DFT results

Compound; Symmetry; Case; Method; Remark; Result
monoclinic ZrO2; -; Si–Ga defect pair (SiZr–GaZr), charge 0, spin 1/2, about C1 symmetry, nucleus: O with 1 O at 2.13 Å and 3 Zr at 2.16 to 2.22 Å, with the most spin; HSE06 hybrid DFT; a lower, rearranged state exists; "isotropic ¹⁷O hyperfine coupling a -84.2 MHz; axial ¹⁷O hyperfine coupling b (A∥ = a + 2b) -92.0 MHz; quadrupole coupling eQVzz/h of ¹⁷O -8.25 MHz; field-gradient asymmetry η 0.10; net spin on the atom (in its Voronoi cell) 0.572 electrons; net s spin on the atom (in its PAW sphere) 0.014 electrons"
alpha-Al2O3; R-3c; N–Ge defect pair (NO–GeAl), charge +1, spin 1/2, about C1 symmetry, nucleus: O with 4 Al at 1.85 to 1.99 Å, 2.73 Å from the atom with the most spin; HSE06 hybrid DFT; -; "isotropic ¹⁷O hyperfine coupling a -1.68 MHz; axial ¹⁷O hyperfine coupling b (A∥ = a + 2b) -2.38 MHz; quadrupole coupling eQVzz/h of ¹⁷O 2.42 MHz; field-gradient asymmetry η 0.45; net spin on the atom (in its Voronoi cell) 0.011 electrons; net p spin on the atom (in its PAW sphere) 0.010 electrons"
low quartz (SiO2); -; vacancy–S defect pair (VO–SO), charge -1, spin 1/2, about C1 symmetry, nucleus: O with 2 Si at 1.58 to 1.68 Å, 3.8 Å from the atom with the most spin; PBEsol on HSE06 geometries; a lower, rearranged state exists; "isotropic ¹⁷O hyperfine coupling a -99.1 MHz; axial ¹⁷O hyperfine coupling b (A∥ = a + 2b) -7.23 MHz; quadrupole coupling eQVzz/h of ¹⁷O -4.95 MHz; net spin on the atom (in its Voronoi cell) 0.067 electrons"
monoclinic HfO2; P2_1/c; Ti–Ba defect pair (TiHf–BaHf), charge -3, spin 1/2, about C1 symmetry, nucleus: O with 3 Hf at 2.13 to 2.23 Å and 1 Ti at 2.24 Å, 2.24 Å from the atom with the most spin; HSE06 hybrid DFT; -; "isotropic ¹⁷O hyperfine coupling a -2.19 MHz; axial ¹⁷O hyperfine coupling b (A∥ = a + 2b) -1.97 MHz; quadrupole coupling eQVzz/h of ¹⁷O -0.46 MHz; field-gradient asymmetry η 0.43; net spin on the atom (in its Voronoi cell) 0.017 electrons; net p spin on the atom (in its PAW sphere) 0.002 electrons"
MgO; -; Sc–Ga defect pair (ScMg–GaMg), charge -1, spin 1/2, about C2v symmetry, nucleus: O with 5 Mg at 1.96 to 2.15 Å, 3.64 Å from the atom with the most spin, mean of 2 alike; PBEsol on HSE06 geometries; not a gapped ground state in this method; "isotropic ¹⁷O hyperfine coupling a -21.0 MHz; axial ¹⁷O hyperfine coupling b (A∥ = a + 2b) -2.34 MHz; quadrupole coupling eQVzz/h of ¹⁷O 0.80 MHz; net spin on the atom (in its Voronoi cell) 0.016 electrons"
tetragonal GeO2; -; Ni at the Ge position (NiGe), charge -2, spin 1, about D2h symmetry, nucleus: O with 2 Ge at 1.81 Å and 1 Ni at 1.99 Å, 1.99 Å from the atom with the most spin, mean of 4 alike; r2SCAN on HSE06 geometries; in a test radical the isotropic part was over 25% off the all-electron value; "isotropic ¹⁷O hyperfine coupling a -28.9 MHz; axial ¹⁷O hyperfine coupling b (A∥ = a + 2b) -4.98 MHz"
ordered Hf0.5Zr0.5O2; Pc; Al–Al defect pair (AlHf–AlHf), polar orthorhombic phase, Hf and Zr in alternate (001) planes, charge -1, spin 1/2, about C1 symmetry, nucleus: O with 1 Al at 1.86 Å and 1 Zr at 2.22 Å, with the most spin; HSE06 hybrid DFT; this charge is never the stable one; "isotropic ¹⁷O hyperfine coupling a -47.4 MHz; axial ¹⁷O hyperfine coupling b (A∥ = a + 2b) -113 MHz; quadrupole coupling eQVzz/h of ¹⁷O -12.1 MHz; field-gradient asymmetry η 0.48; net spin on the atom (in its Voronoi cell) 0.731 electrons; net s spin on the atom (in its PAW sphere) 0.011 electrons"
bixbyite Y2O3; -; H–Al defect pair (H(i)–Al(Y)), charge +2, spin 1/2, on the Y site with 6 O at a mean 2.28 Å, about C1 symmetry, nucleus: O with 1 Al at 1.82 Å and 3 Y at 2.37 to 2.60 Å, 2.83 Å from the atom with the most spin; DD-PBE0 on HSE06 geometries; -; "isotropic ¹⁷O hyperfine coupling a -7.42 MHz; axial ¹⁷O hyperfine coupling b (A∥ = a + 2b) -8.44 MHz; quadrupole coupling eQVzz/h of ¹⁷O -2.48 MHz; net spin on the atom (in its Voronoi cell) 0.047 electrons"
rutile TiO2; -; Mo at the Ti position (MoTi), charge -1, spin 3/2, about D2h symmetry, nucleus: O with 2 Ti at 1.90 to 1.92 Å and 1 Mo at 2.06 Å, 2.06 Å from the atom with the most spin, mean of 4 alike; HSE06 hybrid DFT; -; "isotropic ¹⁷O hyperfine coupling a 2.48 MHz; axial ¹⁷O hyperfine coupling b (A∥ = a + 2b) 1.24 MHz; quadrupole coupling eQVzz/h of ¹⁷O 1.93 MHz; field-gradient asymmetry η 0.82; net spin on the atom (in its Voronoi cell) 0.061 electrons; net s spin on the atom (in its PAW sphere) -0.001 electrons"